| Crystal | System | Theory | Remark | log10 of the forward rate constant in s⁻¹ at 200 °C | log10 of the forward rate constant in s⁻¹ at 300 °C | log10 of the forward rate constant in s⁻¹ at 400 °C | lg(k_rev/s⁻¹) at 300 °C, site-normalised, unit coverages |
|---|---|---|---|---|---|---|---|
| reaction Si2H6* → 2 SiH3* on Si-terminated tetragonal MoSi2(112) precovered with 12.1 O per nm² | cell cross-section 1.24 nm^2 | harmonic transition-state theory on RPBE//rev-vdW-DF2 | the surface itself rearranges; the layer has a lower arrangement that the search missed; the layer rearranges into a lower form than its reference; may include a further rebuilding of the surface; only an estimate, as no saddle converged | -16.8 | -11.8 | -8.3 | -4.0 |